Calculated properties

Hf3GeO8 in P2/m, no. 10, neutral Vac_Hf (site 1 of 2), 24 atoms per supercell, pure elements as reference
functional: DFT-r2SCAN
energy of formation: 17.44 eV

Zn3Cu2Sc2 in C2/m, no. 12, (100) face, 4.2 Å thick film
functional: vdW-DF3-opt1
remark: doubtful: it includes the strain energy of another functional's geometry
E_surf: 1.53 J m⁻²

Zr5S8 in R-3m, no. 166, neutral Vac_S (4-fold site), 26 atoms/cell
functional: DFT-r2SCAN
mean radial shift ⟨Δr⟩ of the defect's first neighbours (negative if inward): 0.017 angstrom
maximum host-atom displacement: 0.084 angstrom

Mg8PSe7 in Immm, close pair
functional: revPBE0
calculated maximum gap around the Fermi energy: 3.182 eV
calculated HOMO-LUMO energy gap ΔEHL: 3.182 eV

Sn3Ge4 in C2/m, no. 12, (001) face, 12.8 Å film with H-terminated surfaces
functional: DFT-HSE06
calculated band gap Eg: 0.94 eV

AgCdGaTe3 in Cm
functional: DFT-PBEsol
remark: without LO-TO splitting
highest-frequency Γ mode without LO–TO splitting: 213 1/cm

In2Ba3O6 in I4/mmm, no. 139, Cs_Ba (22-fold site), substituted fraction x = 1/9
functional: DFT-PBEsol
remark: doubtful
total spin moment ms of the cell: 0.169 Bohr magnetons
largest local spin magnetic moment μ_spin: 0.157 Bohr magnetons

Sc2MgN in P6_3/mmc, no. 194, (11-20) face, 8.0 Å thick film
functional: GAM
remark: doubtful: it includes the strain energy of another functional's geometry
E_surf: 1.47 J m⁻²